Calculated properties

Crystal  System  Functional  Remark  Result
amorphous InGaZnO4 network  reaction Ga-O + H2 → Ga-H + H-O of one molecule with one Ga-O bond, at one 2.11 Å bond picked as typical, with the attacked Ga bonded to 5 O, and the leaving O to 1 Zn, 2 In and 1 Ga at angles of 98°, 110° and 139° to the bond, in the product  r²SCAN+rVV10  a learned potential made the glass; other bonds change too; reducing the cations instead may be far more favourable  interatomic distance from the attacked Ga center to the leaving-group O 2.99 Å; d(Ga–H) between the attacked atom and the attacking atom from the molecule 1.65 Å; internuclear distance r between the attacking and transferred H atoms of the molecule 2.46 Å; distance between the leaving-group oxygen and the transferring hydrogen 1.05 Å
amorphous Ga2O3 network  reaction Ga-O + H2O → Ga-OH + H-O of one molecule with one Ga-O bond, product state at one 1.89 Å bond chosen for a low-energy transition state, attacked Ga bonded to 5 O, leaving O bonded to 3 Ga at 103° and 118° to that bond  r²SCAN+rVV10  a learned potential made the glass; other bonds change too  interatomic distance from the attacked Ga center to the leaving-group O 3.26 Å; r(Ga_attacked–O_molecule) 1.89 Å; interatomic distance between the reacting molecule's O and the migrating H 1.43 Å; distance between the leaving-group oxygen and the transferring hydrogen 1.05 Å